strained cells' stresses (r2SCAN) run on rock-salt magnesium selenide (space group #225) finished: longitudinal elastic constant supplied to AMSET = 128 GPa
strained cells' stresses (r2SCAN+rVV10) run on ilmenite-type lithium metaarsenate, temperature: 300, carriers: electrons, doping: 19 finished: longitudinal elastic constant supplied to AMSET = 189 GPa
strained cells' stresses (r2SCAN) run on CuGaSnSe4 (space group #82) finished: longitudinal elastic constant supplied to AMSET = 70 GPa
strained cells' stresses (r2SCAN+rVV10) run on CuPN2 (space group I-42d) finished: longitudinal elastic constant supplied to AMSET = 372 GPa
strained cells' stresses (r2SCAN) run on scheelite-type bismuth arsenate finished: longitudinal elastic constant supplied to AMSET = 201 GPa
strained cells' stresses (r2SCAN+rVV10) run on Ga4SiSb2Te (space group #121) finished: longitudinal elastic constant supplied to AMSET = 104 GPa
strained cells' stresses (r2SCAN) run on Mg2GaPN4 (space group #7), temperature: 600, bands: hse06, carriers: electrons, doping: 19 finished: longitudinal elastic constant supplied to AMSET = 302 GPa
strained cells' stresses (r2SCAN+U) run on Ca4Ag2O7 (space group P21/c) finished: longitudinal elastic constant supplied to AMSET = 154 GPa
strained cells' stresses (r2SCAN+rVV10) run on Cd2Sn2SbP3 (space group #5) finished: longitudinal elastic constant supplied to AMSET = 97 GPa
strained cells' stresses (r2SCAN) run on Ga2SbP (space group I-42d), temperature: 300, bands: hse06, carriers: electrons, doping: 19 finished: longitudinal elastic constant supplied to AMSET = 128 GPa
strained cells' stresses (r2SCAN+rVV10) run on AgAlGeTe4 (space group I-4) finished: longitudinal elastic constant supplied to AMSET = 58 GPa
strained cells' stresses (r2SCAN) run on Ag2GaBTe4 (space group I-4) finished: longitudinal elastic constant supplied to AMSET = 80 GPa
strained cells' stresses (r2SCAN+rVV10) run on GeSiO3 (space group R-3) finished: longitudinal elastic constant supplied to AMSET = 122 GPa
strained cells' stresses (r2SCAN) run on La3AlS6 (space group Cmc21) finished: longitudinal elastic constant supplied to AMSET = 95 GPa
strained cells' stresses (r2SCAN+rVV10) run on CaBi2Te4 (space group R-3m) finished: longitudinal elastic constant supplied to AMSET = 56 GPa
strained cells' stresses (r2SCAN) run on HgBeSe2 (space group #122) finished: longitudinal elastic constant supplied to AMSET = 103 GPa
strained cells' stresses (r2SCAN+rVV10) run on MgGa2Te4 (space group #82) finished: longitudinal elastic constant supplied to AMSET = 55 GPa
strained cells' stresses (r2SCAN+rVV10) run on Si3As4 (space group #215), temperature: 600, carriers: holes, doping: 19 finished: longitudinal elastic constant supplied to AMSET = 131 GPa
strained cells' stresses (r2SCAN+rVV10) run on Li2PdO2 (space group #71) finished: longitudinal elastic constant supplied to AMSET = 170 GPa
strained cells' stresses (r2SCAN+rVV10) run on Mo2SeS3 (space group P3m1) finished: longitudinal elastic constant supplied to AMSET = 108 GPa
strained cells' stresses (r2SCAN) run on Ga2SiSe (space group I-42d) finished: longitudinal elastic constant supplied to AMSET = 115 GPa
strained cells' stresses (r2SCAN+rVV10) run on As2Se2S (space group C2/m) finished: longitudinal elastic constant supplied to AMSET = 52 GPa
strained cells' stresses (r2SCAN) run on chalcopyrite zinc silicon phosphide finished: longitudinal elastic constant supplied to AMSET = 174 GPa
strained cells' stresses (r2SCAN) run on BaCu2GeS4 (space group #152) finished: longitudinal elastic constant supplied to AMSET = 108 GPa